| formula | symmetry | case | theory | remark | a<sub>iso</sub>(⁹¹Zr) [MHz] |
|---|---|---|---|---|---|
| monoclinic ZrO2 | P21/c | N on O's site next to Si on Zr's site, charge +2, spin 1/2, on the O site with 3 Zr at a mean 2.09 Å, about C1 symmetry, nucleus: Zr with 7 O at 2.04 to 2.33 Å, 4.4 Å from the atom with the most spin | DD-PBE0 on HSE06 geometries | the isotropic part is numerically unsure by about 3 MHz; the isotropic part lacks core polarization | -3.93 |
| hafnium zirconate (HfZrO<sub>4</sub>) | Pc, No. 7 | Mn on the Hf site (Mn<sub>Hf</sub>), polar orthorhombic phase, Hf and Zr in alternate (001) planes, charge +1, spin 2, about C1 symmetry, nucleus: Zr with 7 O at 2.02 to 2.33 Å, 3.28 Å from the atom with the most spin | DD-PBE0 on HSE06 geometries | hardly checked against measurements for such a metal; a state with opposed spins is lower; the ground state is unsure; the isotropic part is numerically unsure by about 3 MHz; the isotropic part lacks core polarization | -3.50 |